First-principles data

substitutional defect (NH)_S in an unsupported 2H-WS₂ monolayer / dielectric-dependent range-separated hybrid r2SCAN / stable defect charge q (EF = midgap): 0.00 e / sole stable charge state: 0.00 e
vanadium on Mo's site beside O on S's site in free-standing monolayer 2H-MoS2 / rev-vdW-DF2 / stable defect charge q (EF = midgap): -1 e